Compound & Case & Method & Remark & Result \\
\hline
Si(111) with one H bonded to every outermost Si atom & etch step (*Si)2SiF2 + F2(g) → (*Si)SiF3 + *SiF (F2 breaking the Si-Si back bond; once the site has reacted with 1 HF), surface area of 1.15 nm² per cell & r2SCAN+rVV10 & not checked against measurements; a ligand bridges two atoms, which the equation doesn't show; other bonds change too & energy of reaction, separated reactants to product -5.92 eV \\
amorphous InZnO_x (In/Zn = 1/5) & O atom (bonded to 1 In and 3 Zn; 2.51 Å from the defect) at interstitial H (charge -1; as H on metal; nearest metals Zn at 1.7 Å, Zn at 1.9 Å, In at 2.5 Å, Zn at 2.6 Å and Zn at 2.7 Å) & r²SCAN & such values missed their lab check; a learned potential made the glass; usually not the lowest form at this charge & ¹⁷O quadrupole coupling constant (C_Q) -2.45 MHz; quadrupolar asymmetry 0.53 \\
Q³ α-cristobalite SiO2(101) surface (4.9 SiOH nm⁻²) & band of the Si-O stretch of O bonded to Hf and Si (mixed with the Hf-O stretch of O bonded to Hf and Si; one mode per cell) at the reacting site after the step O-H* + HfCl4 → O-HfCl3* + HCl, in-plane cell area of 1.6 nm² & r2SCAN+rVV10 & such values missed their lab check in r2SCAN+rVV10; the product may have lower forms & harmonic vibrational wavenumber ν̃ 1030 1/cm; harmonic wavenumber ν̃ of the deuterated analogue (D instead of H) 1032 1/cm \\
bare NiO(100) & reaction Ni* + CH3COOH(g) → Ni(CH3COO)* + H* (on O) at a top Ni atom (originally bonded to 5 O), 1.38 nm² cell & RPBE//r2SCAN+rVV10 & not checked against measurements & energy of reaction for ligand uptake -0.47 eV \\
homogeneous gas-phase silylation step TiI4 + SiH4 → Ti(SiH3)I3 + HI & - & transition-state theory with Eckart tunneling on ωB97M-V//ωB97X-D3(BJ) & not checked against measurements & log10 of the bimolecular rate constant in cm³/(molecule·s) at 100 °C (high-pressure limit) -37.7; log10 of the bimolecular rate constant in cm³/(molecule·s) at 200 °C (high-pressure limit) -32.2; log10 of the bimolecular rate constant in cm³/(molecule·s) at 300 °C (high-pressure limit) -28.5; log10 of the bimolecular rate constant in cm³/(molecule·s) at 400 °C (high-pressure limit) -26.0 \\
gas-phase reaction MoO2Cl2 → MoOCl2 + O & - & ωB97M(2)//PBE0-D3(BJ) & not checked against measurements & reaction enthalpy Δ_rH at T = 298 K 609.4 kJ mol⁻¹ \\
half-monolayer (2×1) phase of O in triply coordinated sites on Mo(110) & surface Mo atom (bonded to 2 O and 10 Mo, and to O and C of the adsorbate; 1.0 Å below the adsorbate-free surface's top heavy atom) beside intact adsorbed W(CO)6, adsorbate coverage of 0.89 per nm² & PBEsol ΔSCF on r2SCAN+rVV10 geometries & its lab check passed, but had no case like this; at best metastable, as a reacted form is lower & binding energy E_b of the molybdenum 3d5/2 level with respect to the Fermi energy after calibration to one experimental line 228.34 eV; molybdenum 3d5/2 core-electron binding energy shift (ΔCEBE) from the same level in the substrate 0.45 eV \\
a bilayer of H-MoSTe (Te-Mo-S from the bottom) on WSe2 in AbA AbA stacking & sites lettered from the bottom, anions in capitals, strained to a common lattice & DFT-LDA & not checked against measurements & energy relative to AbA BcB stacking 62.01 meV per unit cell; vdW gap d_vdW (atomic plane to atomic plane) 3.991 Å; electrostatic potential difference (vacuum above minus vacuum below) -1356.2 mV \\
transition state of the gas-phase oxidative addition CoCp(CO) + NH3 → CoH(NH2)Cp(CO) & singlet-state reaction & ωB97X-D3(BJ) & - & magnitude of the imaginary wavenumber 954 1/cm; Hirshfeld fragment charge (first reactant) 0.10 e \\
amorphous mixed oxide of indium, gallium and zinc in the atomic proportions 1:2:1 & Ga atom (neighbours O at 1.84, 1.86, 1.97 and 2.06 Å; H at 1.66 Å; nearest metal In at 3.20 Å; 1.66 Å from the defect) at an O vacancy holding one H (charge -1; as H on metal; the missing O was bonded to 1 In, 2 Ga and 1 Zn; nearest metals Ga at 1.8 Å, In at 2.0 Å, In at 2.2 Å, Zn at 2.5 Å and In at 3.2 Å) & r²SCAN & such values missed their lab check; a learned potential made the glass; the structure isn't a minimum in HSE06; metals trap two of the electrons, and in HSE06 such forms are almost never as stable as charge +1; the sign means little, as η is near 1 & ⁷¹Ga quadrupole coupling constant (C_Q) 19.3 MHz; quadrupolar asymmetry 0.89 \\
N_O in a-InGaZnO4 & O site with d(O–Ga) = 1.83 Å and d(O–Zn) = 1.93, 1.96 Å in the defect-free cell, ε_F at CBM, μ = ½E(N2) and ½E(O2) & DD-PBE0 & a learned potential made the glass; not checked against measurements, and a related check on crystals missed; one site in one model & E_f (q = -1) 3.33 eV \\
fluorinated MgO(111), with 13.1 bridging F per nm² & surface Mg atom (bonded to 3 F and 3 O; 1.0 Å below the surface's top heavy atom; one of 12 alike) & r2SCAN on r2SCAN+rVV10 geometries & - & ground-state Bader charge of Mg 1.69 e; net Bader charge of the core-ionized magnesium atom, core-hole charge included 2.35 e \\